Relaxed structures from a DFT study of a Ge vacancy near the interface of GeO2 on Ge(001)

They can include metastable forms and reference structures, such as a clean host or a free molecule. Learned potentials proposed many of the starting structures, and made any amorphous part.

A periodic cell (Ge123H6O63, charge -2), relaxed in HSE06:
192
Lattice="11.3532 0 0 0 11.3532 0 0.4811 -0.3806 28.5721" pbc="T T T"
H 4.321 9.316 0.093
O 5.007 4.839 0.152
O 5.799 0.563 0.574
O 8.575 8.234 0.823
O 3.163 2.826 0.859
H 11.137 5.433 1.032
Ge 7.201 1.359 1.349
Ge 2.032 7.432 1.331
Ge 9.757 9.473 1.354
Ge 1.972 1.658 1.486
Ge 3.86 9.179 1.531
Ge 4.28 4.025 1.552
Ge 10.182 4.369 1.579
Ge 7.455 7.122 1.704
Ge 0.186 8.39 2.693
Ge 8.594 11.182 2.692
Ge 0.179 2.752 2.799
Ge 2.939 5.626 2.788
Ge 3.046 11.182 2.754
Ge 5.912 2.782 2.871
Ge 5.733 8.366 2.902
Ge 8.733 5.595 3.076
Ge 10.06 1.262 4.121
Ge 4.486 1.248 4.203
Ge 1.551 4.194 4.244
Ge 1.516 9.872 4.183
Ge 7.187 9.858 4.232
Ge 4.397 6.901 4.31
Ge 10.219 7.047 4.313
Ge 7.255 4.159 4.37
Ge 3.04 2.733 5.582
Ge 2.961 8.416 5.613
Ge 8.658 8.425 5.63
Ge 0.101 11.252 5.621
Ge 5.868 -0.076 5.718
Ge 8.716 2.678 5.658
Ge 0.185 5.57 5.736
Ge 5.802 5.544 5.768
Ge 1.571 1.322 6.986
Ge 4.407 9.812 7.041
Ge 7.222 1.392 7.141
Ge 4.465 4.031 7.143
Ge 10.037 4.193 7.099
Ge 7.338 6.926 7.103
Ge 1.606 7.003 7.105
Ge 10.058 9.844 7.072
Ge 3.004 -0.074 8.425
Ge 0.162 2.753 8.426
Ge 5.871 8.379 8.44
Ge 8.646 -0.072 8.494
Ge 3.036 5.533 8.481
Ge 11.459 8.378 8.486
Ge 6.135 3.028 8.73
Ge 8.367 5.231 8.68
Ge 4.484 1.394 9.737
Ge 9.965 6.871 9.758
Ge 1.584 9.832 9.797
Ge 10.011 1.445 9.867
Ge 1.575 4.136 9.898
Ge 4.573 6.858 9.875
Ge 7.236 9.827 9.901
Ge 8.447 3.085 11.134
Ge 5.756 -0.077 11.237
Ge 11.509 -0.083 11.25
Ge 6.106 5.263 11.2
Ge 11.456 5.581 11.239
Ge 3.058 8.396 11.238
Ge 3.051 2.702 11.264
Ge 8.665 8.349 11.26
Ge 7.197 1.452 12.502
Ge 1.583 6.994 12.587
Ge 10.113 9.806 12.628
Ge 1.628 1.264 12.671
Ge 4.456 4.156 12.689
Ge 10.06 4.166 12.692
Ge 7.213 6.92 12.666
Ge 4.392 9.841 12.721
Ge 8.631 -0.002 13.823
Ge 11.562 2.691 14.025
Ge 2.97 5.607 14.041
Ge 5.831 2.7 14.126
Ge 8.687 5.627 14.138
Ge 5.776 8.36 14.097
Ge 11.585 8.389 14.08
Ge 2.986 -0.122 14.237
Ge 7.308 9.876 15.246
Ge 10.062 1.269 15.327
Ge 1.619 4.121 15.442
Ge 7.254 4.168 15.517
Ge 10.182 6.981 15.53
Ge 4.505 1.255 15.631
Ge 4.268 7.024 15.581
Ge 1.548 9.773 15.682
Ge 9.165 8.969 16.514
Ge 8.945 2.903 16.748
Ge 10.888 10.785 16.678
Ge 11.351 5.274 16.848
Ge 5.633 5.448 16.839
Ge 3.322 3.037 16.881
Ge 6.023 11.121 16.864
Ge 2.938 8.392 17.245
O 10.101 4.105 17.297
O 4.481 4.25 17.486
H 6.906 0.605 17.791
O 8.419 8.834 18.135
H 0.606 5.642 18.185
O 6.39 6.394 18.155
O 10.839 0.145 18.325
O 8.478 2.163 18.304
Ge 4.699 9.71 18.345
O 2.525 2.475 18.37
O 2.101 7.439 18.575
O 3.973 11.055 19.248
O 10.678 7.502 19.332
O 6.751 3.884 19.554
Ge 9.195 8.406 19.625
O 5.504 8.713 19.587
Ge 6.363 7.203 19.697
O 1.107 9.723 19.704
Ge 8.258 3.005 19.797
Ge 0.96 7.99 19.784
Ge 11.084 10.784 19.88
Ge 2.622 2.95 20.034
O 9.637 3.987 20.189
O 3.858 4.15 20.282
O 7.959 7.471 20.401
O 1.133 3.728 20.472
O 9.712 9.854 20.47
Ge 5.517 4.403 20.691
Ge 3.992 0.212 20.894
O 5.656 6.125 20.897
O 11.523 0.697 20.96
O 2.906 1.559 21.043
O 8.04 1.903 21.132
O 5.609 0.692 21.338
Ge 10.969 3.869 21.301
O 1.228 7.557 21.456
O 3.531 10.229 21.903
Ge 6.583 1.914 22.094
O 10.919 5.384 22.114
O 5.892 3.519 22.154
Ge 11.276 1.072 22.641
O 10.696 2.708 22.564
O 5.693 8.398 22.595
Ge 0.431 6.716 22.772
Ge 4.443 9.495 23.185
O 10.132 -0.051 23.264
O 10.45 7.528 23.608
O 1.331 1.005 23.668
O 6.982 1.538 23.731
O 3.399 2.894 23.654
O 7.709 6.412 23.709
Ge 6.122 7.165 23.784
O 1.725 6.27 23.858
O 4.675 6.144 23.972
H 3.91 3.6 24.059
O 3.254 8.625 24.116
O 5.067 10.815 24.139
Ge 6.583 0.116 24.648
Ge 2.101 2.253 24.615
Ge 9.241 6.711 24.61
Ge 3.19 6.939 24.559
O 7.95 10.388 24.602
Ge 9.555 -0.283 24.901
O 0.954 3.523 24.912
O 10.039 5.245 25.124
O 6.047 8.212 25.188
O 10.462 9.782 25.616
H 9.539 0.993 25.718
O 2.795 1.534 26.039
Ge 11.224 4.309 26.015
O 8.73 7.624 26.018
O 6.433 0.67 26.293
O 3.078 6.691 26.279
O 1.675 10.247 26.477
Ge 7.098 7.999 26.551
O 10.363 3.023 26.831
O 0.507 7.755 26.916
Ge 11.539 9.459 26.926
Ge 2.662 0.171 27.105
O 0.854 5.125 27.207
O 6.416 6.599 27.309
O 4.207 10.776 27.423
Ge 1.753 6.632 27.459
O 6.908 9.459 27.481
Ge 5.942 10.937 27.562
O 8.11 4.345 27.706
Ge 9.352 3.228 28.267
O 1.807 0.656 28.537
Ge 6.95 5.412 28.491
O 10.834 9.905 28.456
O 8.607 1.657 28.564

A periodic cell (Ge123H6O63, charge -3, net moment 1 μB), relaxed in HSE06:
192
Lattice="11.3532 0 0 0 11.3532 0 0.4811 -0.3806 28.5721" pbc="T T T"
H 4.313 9.326 0.099
O 5.003 4.842 0.155
O 5.795 0.57 0.571
O 8.572 8.233 0.822
O 3.165 2.827 0.859
H 11.132 5.427 1.032
Ge 2.029 7.438 1.344
Ge 7.199 1.362 1.355
Ge 9.753 9.471 1.363
Ge 1.977 1.66 1.498
Ge 3.858 9.185 1.54
Ge 4.278 4.028 1.56
Ge 10.182 4.366 1.592
Ge 7.453 7.124 1.716
Ge 0.179 8.388 2.707
Ge 8.591 11.183 2.698
Ge 0.182 2.748 2.811
Ge 2.933 5.625 2.8
Ge 3.048 11.186 2.77
Ge 5.913 2.788 2.878
Ge 5.728 8.367 2.911
Ge 8.729 5.592 3.085
Ge 10.059 1.26 4.13
Ge 4.491 1.257 4.218
Ge 1.514 9.872 4.193
Ge 7.185 9.86 4.24
Ge 1.547 4.194 4.261
Ge 4.392 6.902 4.321
Ge 10.211 7.041 4.328
Ge 7.253 4.159 4.387
Ge 3.048 2.743 5.599
Ge 2.956 8.418 5.623
Ge 8.647 8.421 5.639
Ge 0.101 11.249 5.632
Ge 5.873 -0.07 5.73
Ge 8.716 2.674 5.668
Ge 0.168 5.558 5.755
Ge 5.799 5.55 5.781
Ge 1.577 1.327 6.992
Ge 4.405 9.821 7.047
Ge 10.023 4.179 7.133
Ge 7.332 6.929 7.126
Ge 1.595 6.998 7.109
Ge 10.055 9.832 7.077
Ge 7.232 1.391 7.163
Ge 4.47 4.043 7.171
Ge 3.005 -0.069 8.432
Ge 0.165 2.733 8.436
Ge 5.851 8.384 8.444
Ge 8.664 -0.081 8.5
Ge 3.029 5.551 8.489
Ge 11.451 8.368 8.493
Ge 6.155 3.041 8.75
Ge 8.328 5.21 8.712
Ge 4.49 1.402 9.748
Ge 9.95 6.859 9.769
Ge 1.586 9.824 9.806
Ge 10.063 1.386 9.897
Ge 1.573 4.136 9.896
Ge 4.528 6.904 9.904
Ge 7.234 9.825 9.897
Ge 8.511 3.041 11.024
Ge 6.073 5.296 11.095
Ge 5.766 -0.072 11.242
Ge 11.533 -0.113 11.25
Ge 11.45 5.569 11.246
Ge 3.041 8.412 11.235
Ge 3.055 2.715 11.271
Ge 8.651 8.344 11.268
Ge 7.235 1.47 12.467
Ge 7.168 6.904 12.637
Ge 1.575 6.997 12.587
Ge 10.106 9.805 12.629
Ge 1.631 1.264 12.671
Ge 10.051 4.121 12.666
Ge 4.466 4.205 12.661
Ge 4.391 9.845 12.721
Ge 8.62 0.002 13.811
Ge 11.563 2.693 14.023
Ge 2.963 5.602 14.035
Ge 5.843 2.722 14.075
Ge 8.668 5.607 14.087
Ge 5.781 8.361 14.09
Ge 11.573 8.387 14.074
Ge 2.99 -0.117 14.23
Ge 7.309 9.878 15.24
Ge 10.063 1.26 15.319
Ge 1.616 4.121 15.443
Ge 7.256 4.165 15.502
Ge 10.159 6.963 15.496
Ge 4.52 1.275 15.598
Ge 4.267 7.024 15.57
Ge 1.548 9.77 15.674
Ge 9.164 8.955 16.499
Ge 8.948 2.9 16.737
Ge 10.885 10.774 16.667
Ge 6.024 -0.218 16.846
Ge 11.336 5.273 16.828
Ge 5.637 5.448 16.824
Ge 3.334 3.045 16.865
Ge 2.939 8.388 17.233
O 10.099 4.098 17.31
O 4.489 4.255 17.493
H 6.9 0.61 17.789
O 8.423 8.821 18.129
H 0.584 5.669 18.161
O 6.405 6.382 18.15
O 10.837 0.139 18.32
O 8.48 2.161 18.301
Ge 4.699 9.714 18.322
O 2.546 2.467 18.361
O 2.11 7.441 18.583
O 3.973 11.052 19.245
O 10.681 7.498 19.351
O 6.742 3.874 19.55
Ge 9.195 8.404 19.62
O 5.507 8.716 19.57
Ge 6.366 7.207 19.68
O 1.107 9.724 19.719
Ge 8.254 3.004 19.788
Ge 0.966 7.99 19.784
Ge 11.08 10.782 19.873
Ge 2.623 2.948 20.02
O 9.623 3.995 20.2
O 3.847 4.158 20.293
O 7.956 7.475 20.401
O 1.127 3.716 20.458
O 9.707 9.855 20.467
Ge 5.511 4.408 20.681
Ge 3.991 0.212 20.886
O 5.656 6.13 20.885
O 11.519 0.695 20.957
O 2.909 1.562 21.04
O 8.035 1.906 21.13
O 5.606 0.689 21.346
Ge 10.968 3.867 21.292
O 1.236 7.557 21.46
O 3.528 10.234 21.906
Ge 6.577 1.921 22.088
O 5.886 3.525 22.148
O 10.929 5.378 22.116
Ge 11.278 1.073 22.635
O 10.698 2.708 22.56
O 5.692 8.402 22.597
Ge 0.435 6.715 22.77
Ge 4.441 9.5 23.185
O 10.135 -0.048 23.265
O 10.449 7.525 23.605
O 1.331 1.008 23.666
O 6.974 1.546 23.729
O 3.392 2.902 23.657
O 7.707 6.414 23.709
Ge 6.121 7.169 23.785
O 1.725 6.27 23.863
O 4.674 6.148 23.972
H 3.902 3.61 24.059
O 3.254 8.627 24.118
O 5.065 10.816 24.142
Ge 6.581 0.123 24.647
Ge 2.096 2.257 24.618
Ge 9.24 6.712 24.609
Ge 3.19 6.942 24.564
O 7.949 10.396 24.594
Ge 9.553 -0.278 24.901
O 0.945 3.523 24.915
O 10.034 5.244 25.124
O 6.049 8.213 25.19
O 10.455 9.786 25.621
H 9.536 0.999 25.717
O 2.792 1.541 26.042
Ge 11.219 4.312 26.021
O 8.729 7.628 26.015
O 6.435 0.673 26.292
O 3.081 6.689 26.281
O 1.665 10.263 26.471
Ge 7.098 7.999 26.555
O 10.358 3.027 26.836
O 0.517 7.76 26.896
Ge 11.537 9.462 26.928
Ge 2.661 0.176 27.11
O 0.853 5.133 27.204
O 6.42 6.597 27.31
O 4.209 10.775 27.403
Ge 1.755 6.638 27.468
O 6.912 9.465 27.476
Ge 5.941 10.941 27.562
O 8.109 4.348 27.712
Ge 9.349 3.23 28.278
O 1.813 0.655 28.544
Ge 6.949 5.414 28.503
O 10.836 9.898 28.459
O 8.601 1.659 28.561

A periodic cell (Ge123H6O63, charge -4), relaxed in HSE06:
192
Lattice="11.3532 0 0 0 11.3532 0 0.4811 -0.3806 28.5721" pbc="T T T"
H 4.307 9.334 0.107
O 5 4.843 0.16
O 5.79 0.575 0.569
O 8.568 8.229 0.822
O 3.167 2.825 0.86
H 11.126 5.42 1.031
Ge 7.197 1.365 1.362
Ge 2.026 7.441 1.358
Ge 9.748 9.466 1.374
Ge 1.982 1.659 1.512
Ge 4.274 4.029 1.57
Ge 10.181 4.361 1.605
Ge 3.856 9.187 1.551
Ge 7.452 7.124 1.73
Ge 0.171 8.385 2.723
Ge 8.586 11.183 2.702
Ge 0.184 2.743 2.824
Ge 2.926 5.622 2.813
Ge 3.05 11.188 2.788
Ge 5.913 2.792 2.887
Ge 5.724 8.366 2.922
Ge 8.725 5.588 3.096
Ge 10.056 1.258 4.14
Ge 4.495 1.265 4.235
Ge 1.511 9.872 4.204
Ge 7.183 9.862 4.248
Ge 1.54 4.192 4.282
Ge 4.387 6.899 4.332
Ge 10.202 7.035 4.348
Ge 7.25 4.159 4.406
Ge 3.053 2.751 5.619
Ge 2.95 8.417 5.633
Ge 0.1 11.247 5.644
Ge 5.878 -0.067 5.742
Ge 8.717 2.671 5.682
Ge 8.633 8.416 5.652
Ge 0.147 5.543 5.782
Ge 5.8 5.559 5.798
Ge 1.577 1.333 7
Ge 1.586 6.99 7.115
Ge 4.402 9.827 7.054
Ge 10.05 9.823 7.083
Ge 7.242 1.386 7.182
Ge 4.475 4.054 7.197
Ge 9.998 4.168 7.18
Ge 7.335 6.925 7.159
Ge 3.003 -0.066 8.436
Ge 5.833 8.387 8.446
Ge 8.685 -0.085 8.513
Ge 0.159 2.712 8.451
Ge 3.027 5.567 8.501
Ge 11.443 8.357 8.499
Ge 6.166 3.039 8.765
Ge 8.277 5.172 8.778
Ge 4.491 1.402 9.762
Ge 9.936 6.844 9.781
Ge 1.589 9.814 9.815
Ge 10.099 1.345 9.945
Ge 1.571 4.135 9.892
Ge 4.501 6.936 9.938
Ge 7.232 9.824 9.892
Ge 8.545 3.034 10.905
Ge 6.072 5.316 10.992
Ge 0.203 -0.141 11.249
Ge 5.78 -0.067 11.248
Ge 3.031 8.424 11.231
Ge 3.061 2.728 11.278
Ge 11.446 5.559 11.254
Ge 8.642 8.341 11.275
Ge 7.274 1.496 12.426
Ge 10.038 4.079 12.635
Ge 4.488 4.248 12.626
Ge 7.134 6.89 12.609
Ge 1.571 7 12.586
Ge 10.106 9.805 12.63
Ge 1.636 1.263 12.67
Ge 4.393 9.848 12.72
Ge 8.614 0.013 13.794
Ge 5.859 2.74 14.031
Ge 11.562 2.696 14.016
Ge 2.968 5.599 14.023
Ge 8.659 5.591 14.043
Ge 5.787 8.361 14.081
Ge 11.566 8.384 14.07
Ge 2.997 -0.111 14.224
Ge 7.316 9.881 15.226
Ge 10.068 1.252 15.309
Ge 1.621 4.119 15.434
Ge 7.264 4.161 15.486
Ge 10.143 6.945 15.47
Ge 4.537 1.291 15.569
Ge 4.271 7.021 15.561
Ge 1.553 9.767 15.666
Ge 9.167 8.944 16.484
Ge 8.956 2.895 16.725
Ge 10.888 10.763 16.656
Ge 6.029 -0.21 16.828
Ge 3.347 3.051 16.849
Ge 11.33 5.269 16.807
Ge 5.644 5.446 16.809
Ge 2.944 8.382 17.222
O 10.107 4.088 17.318
O 4.498 4.258 17.497
H 6.898 0.607 17.789
H 0.574 5.691 18.136
O 6.419 6.372 18.146
O 8.425 8.815 18.121
O 10.838 0.135 18.313
O 8.488 2.157 18.299
Ge 4.703 9.716 18.299
O 2.562 2.463 18.352
O 2.122 7.446 18.596
O 3.978 11.049 19.239
O 10.685 7.5 19.361
O 6.737 3.864 19.545
Ge 9.196 8.407 19.611
O 5.512 8.719 19.556
Ge 6.371 7.211 19.664
O 1.108 9.729 19.736
Ge 8.254 3.001 19.779
Ge 0.972 7.994 19.785
Ge 11.077 10.784 19.866
Ge 2.626 2.947 20.007
O 9.614 4 20.207
O 3.84 4.163 20.299
O 1.124 3.707 20.448
O 7.957 7.48 20.398
O 9.703 9.858 20.461
Ge 5.509 4.413 20.669
Ge 3.992 0.211 20.876
O 5.66 6.133 20.875
O 11.514 0.699 20.953
O 2.914 1.564 21.034
O 8.034 1.907 21.129
Ge 10.968 3.866 21.285
O 5.604 0.688 21.351
O 1.239 7.561 21.464
O 3.529 10.237 21.904
Ge 6.574 1.926 22.083
O 5.883 3.531 22.14
O 10.937 5.375 22.114
Ge 11.281 1.075 22.631
O 10.7 2.711 22.558
O 5.694 8.406 22.599
Ge 0.438 6.715 22.768
Ge 4.44 9.503 23.182
O 10.141 -0.045 23.268
O 10.452 7.521 23.606
O 1.335 1.011 23.663
O 6.967 1.554 23.726
O 3.394 2.903 23.667
O 7.708 6.415 23.709
Ge 6.123 7.172 23.786
O 1.729 6.268 23.861
O 4.676 6.15 23.971
H 3.891 3.623 24.063
O 3.255 8.628 24.116
O 5.064 10.817 24.143
Ge 6.579 0.13 24.645
Ge 2.094 2.258 24.623
Ge 9.241 6.712 24.611
Ge 3.19 6.944 24.566
O 7.949 10.406 24.586
Ge 9.553 -0.271 24.902
O 0.94 3.521 24.918
O 10.03 5.241 25.124
O 6.052 8.212 25.194
O 10.447 9.793 25.628
H 9.533 1.008 25.715
O 2.786 1.544 26.049
Ge 11.215 4.312 26.027
O 8.73 7.629 26.015
O 6.437 0.676 26.291
O 3.082 6.688 26.281
O 1.656 10.275 26.467
Ge 7.099 7.996 26.562
O 10.354 3.028 26.841
O 0.524 7.763 26.873
Ge 11.535 9.462 26.93
Ge 2.659 0.177 27.117
O 0.851 5.139 27.201
O 6.424 6.595 27.314
O 4.21 10.772 27.385
Ge 1.755 6.644 27.475
O 6.916 9.47 27.471
Ge 5.941 10.943 27.564
O 8.107 4.349 27.717
Ge 9.347 3.231 28.29
Ge 6.948 5.413 28.517
O 10.839 9.887 28.464
O 1.818 0.65 28.554
O 8.593 1.659 28.558

A periodic cell (Ge123H6O63, charge +2), relaxed in HSE06:
192
Lattice="11.3532 0 0 0 11.3532 0 0.4811 -0.3806 28.5721" pbc="T T T"
O 8.195 1.977 0.037
H 4.344 9.27 0.087
O 4.944 4.906 0.204
O 5.805 0.528 0.581
O 8.575 8.221 0.835
O 3.155 2.812 0.882
H 11.183 5.405 1.055
Ge 7.206 1.307 1.334
Ge 2.019 7.389 1.29
Ge 9.764 9.454 1.339
Ge 1.959 1.63 1.451
Ge 10.188 4.347 1.532
Ge 3.845 9.135 1.508
Ge 4.259 4.017 1.561
Ge 7.448 7.099 1.666
Ge 0.191 8.361 2.672
Ge 3.034 11.15 2.713
Ge 8.586 11.133 2.705
Ge 0.16 2.717 2.762
Ge 5.92 2.759 2.829
Ge 2.91 5.612 2.801
Ge 5.716 8.326 2.881
Ge 8.741 5.577 3.03
Ge 4.487 1.233 4.142
Ge 10.065 1.227 4.098
Ge 1.496 4.168 4.228
Ge 1.515 9.846 4.155
Ge 7.185 9.783 4.239
Ge 7.262 4.14 4.311
Ge 4.393 6.879 4.305
Ge 10.204 7.018 4.289
Ge 2.998 2.672 5.513
Ge 8.726 2.683 5.596
Ge 2.946 8.395 5.59
Ge 0.098 11.21 5.595
Ge 5.834 5.516 5.722
Ge 0.149 5.565 5.739
Ge 8.667 8.354 5.665
Ge 5.816 11.232 5.67
Ge 1.573 1.283 6.953
Ge 7.351 1.268 7.043
Ge 4.356 4.121 7.035
Ge 4.402 9.778 7.022
Ge 10.069 4.084 7.109
Ge 1.592 6.979 7.086
Ge 10.058 9.809 7.059
Ge 7.277 6.863 7.165
Ge 5.662 2.501 8.281
Ge 0.217 2.693 8.432
Ge 2.955 11.203 8.382
Ge 2.993 5.551 8.5
Ge 5.859 8.398 8.453
Ge 11.461 8.359 8.452
Ge 8.697 11.225 8.523
Ge 8.601 5.325 8.715
Ge 1.549 9.808 9.819
Ge 4.349 1.245 9.889
Ge 10.114 1.359 9.861
Ge 1.567 4.13 9.9
Ge 10.049 6.933 9.906
Ge 4.463 6.976 9.852
Ge 7.243 9.819 9.906
Ge 8.66 3.035 11.03
Ge 0.192 -0.103 11.288
Ge 5.813 -0.098 11.293
Ge 3.013 2.735 11.308
Ge 5.876 5.582 11.299
Ge 11.528 5.59 11.301
Ge 8.68 8.408 11.312
Ge 3.03 8.459 11.277
Ge 7.22 1.54 12.451
Ge 1.612 7.039 12.637
Ge 1.632 1.264 12.711
Ge 4.452 4.156 12.714
Ge 10.085 4.206 12.703
Ge 7.26 6.994 12.726
Ge 10.14 9.835 12.682
Ge 4.393 9.868 12.758
Ge 8.648 0.068 13.811
Ge 11.559 2.704 14.047
Ge 5.872 2.744 14.13
Ge 2.987 5.647 14.083
Ge 0.248 8.414 14.128
Ge 5.772 8.403 14.146
Ge 8.695 5.631 14.166
Ge 2.996 -0.094 14.28
Ge 7.319 9.944 15.243
Ge 10.059 1.3 15.352
Ge 1.622 4.143 15.45
Ge 7.263 4.197 15.55
Ge 4.534 1.287 15.635
Ge 10.189 7.008 15.553
Ge 4.281 7.059 15.618
Ge 1.565 9.802 15.719
Ge 9.173 9.011 16.521
Ge 10.9 10.818 16.701
Ge 8.942 2.918 16.784
Ge 6.031 -0.205 16.889
Ge 3.326 3.053 16.897
Ge 11.359 5.3 16.878
Ge 5.645 5.483 16.87
O 10.102 4.135 17.265
Ge 2.949 8.434 17.293
O 4.475 4.284 17.452
H 6.94 0.648 17.773
O 8.409 8.862 18.114
H 0.637 5.637 18.207
O 6.386 6.445 18.153
O 10.841 0.186 18.321
O 8.456 2.183 18.311
O 2.534 2.483 18.359
Ge 4.718 9.744 18.395
O 2.089 7.444 18.543
O 3.995 -0.253 19.252
O 10.676 7.525 19.256
O 6.771 3.929 19.557
Ge 9.199 8.422 19.608
O 5.526 8.738 19.601
O 1.107 9.732 19.619
Ge 6.367 7.216 19.727
Ge 8.26 3.028 19.825
Ge 0.946 8.004 19.768
Ge 11.1 10.801 19.878
Ge 2.629 2.967 20.04
O 9.674 3.973 20.149
O 3.885 4.153 20.23
O 1.144 3.76 20.436
O 7.976 7.478 20.385
O 9.724 9.866 20.442
Ge 5.525 4.412 20.705
Ge 3.998 0.24 20.917
O 5.646 6.139 20.902
O 11.55 0.697 20.96
O 2.898 1.575 21.041
O 8.042 1.923 21.148
O 5.617 0.718 21.339
Ge 10.987 3.875 21.292
O 1.197 7.589 21.437
O 3.534 10.235 21.887
Ge 6.587 1.929 22.117
O 10.912 5.4 22.082
O 5.894 3.535 22.165
Ge 11.283 1.07 22.643
O 10.723 2.714 22.553
O 5.681 8.399 22.586
Ge 0.414 6.728 22.759
O 10.131 -0.056 23.249
Ge 4.436 9.501 23.181
O 10.435 7.53 23.605
O 1.332 0.99 23.674
O 6.985 1.544 23.749
O 3.41 2.881 23.654
O 7.692 6.411 23.702
O 1.706 6.281 23.846
Ge 6.107 7.165 23.774
O 4.66 6.146 23.971
H 3.926 3.58 24.066
O 3.242 8.636 24.11
O 5.059 10.819 24.139
Ge 3.176 6.948 24.536
Ge 6.58 0.112 24.645
Ge 2.111 2.239 24.608
Ge 9.225 6.706 24.593
O 7.946 10.383 24.613
Ge 9.552 -0.282 24.886
O 0.969 3.516 24.917
O 10.023 5.237 25.12
O 6.032 8.215 25.18
O 10.451 9.785 25.63
H 9.545 0.996 25.699
O 2.797 1.509 26.038
Ge 11.211 4.295 25.984
O 8.724 7.606 26.02
O 6.422 0.652 26.301
O 3.041 6.708 26.267
Ge 7.093 7.995 26.525
O 1.689 10.187 26.51
O 10.345 3.009 26.81
Ge 11.52 9.458 26.933
O 11.796 7.746 27.017
Ge 2.659 0.145 27.087
O 0.817 5.105 27.216
O 6.407 6.586 27.288
Ge 1.715 6.608 27.416
O 6.879 9.421 27.51
O 4.193 10.771 27.501
Ge 5.934 10.911 27.552
O 8.04 4.256 27.753
Ge 9.345 3.187 28.236
O 1.787 0.647 28.52
Ge 6.919 5.404 28.458
O 10.825 9.922 28.479
